DFT results

formula	space group	theory	result
CuNb3Se6	P63/mcm	r2SCAN	average QTAIM charge of Cu 0.56 e; average QTAIM charge of Nb 1.47 e; average QTAIM charge of Se -0.83 e
Ca6RhBi2	P-62m	r2SCAN+rVV10	average QTAIM charge of Ca 1.27 e; average QTAIM charge of Rh -3.26 e; average QTAIM charge of Bi -2.19 e
CaNi4C	No. 191	r2SCAN	average QTAIM charge of Ca 1.33 e; average QTAIM charge of Ni -0.09 e; average QTAIM charge of C -0.97 e
Cu4GaTe5	No. 160	r2SCAN+rVV10	average QTAIM charge of Cu 0.20 e; average QTAIM charge of Ga 0.63 e; average QTAIM charge of Te -0.29 e
MgMn2Ga2	No. 127	r2SCAN	average QTAIM charge of Mn 0.11 e; average QTAIM charge of Ga -0.80 e
PrCdTl	P63/mmc	r2SCAN	average QTAIM charge of Pr 1.36 e; average QTAIM charge of Cd -0.35 e; average QTAIM charge of Tl -1.01 e
AuSb	No. 194	r2SCAN	average QTAIM charge of Au -0.47 e; average QTAIM charge of Sb 0.47 e
Hf8FeZn2	C2/m	r2SCAN	average QTAIM charge of Hf 0.53 e; average QTAIM charge of Fe -1.56 e; average QTAIM charge of Zn -1.34 e
Ca2Zn2Ga3	No. 12	r2SCAN	average QTAIM charge of Ca 1.32 e; average QTAIM charge of Zn -0.46 e; average QTAIM charge of Ga -0.58 e
NaFe(SeO4)2	No. 12	r2SCAN+U	average QTAIM charge of Na 0.91 e; average QTAIM charge of Fe 2.04 e; average QTAIM charge of Se 3.00 e; average QTAIM charge of O -1.12 e
Ca4RhIn	No. 15	r2SCAN	average QTAIM charge of Ca 1.21 e; average QTAIM charge of Rh -2.14 e; average QTAIM charge of In -2.69 e
CaIrPtGa2	P4/nmm	r2SCAN	average QTAIM charge of Ca 1.46 e; average QTAIM charge of Ir -1.04 e; average QTAIM charge of Pt -1.47 e; average QTAIM charge of Ga 0.52 e
weberite-type La3NbO7	No. 62	r2SCAN	average QTAIM charge of La 2.15 e; average QTAIM charge of Nb 2.85 e; average QTAIM charge of O -1.33 e
Ti6Ir5Cu	No. 71	r2SCAN	average QTAIM charge of Ti 1.50 e; average QTAIM charge of Ir -1.69 e; average QTAIM charge of Cu -0.57 e
TiRhPdZn	I-4m2	r2SCAN	average QTAIM charge of Ti 1.53 e; average QTAIM charge of Rh -0.93 e; average QTAIM charge of Pd -0.82 e; average QTAIM charge of Zn 0.22 e
Mg6Sn2Si	No. 71	r2SCAN	average QTAIM charge of Mg 1.53 e; average QTAIM charge of Sn -3.02 e; average QTAIM charge of Si -3.14 e